Task: estimate the vdW-DF-C09 result for a (001) slab of triclinic ZnVO3 (P-1) (19.9-Å-thick slab) (remark: doubtful: it includes the strain energy of another functional's geometry).
Answer: surface energy 0.66 J/m2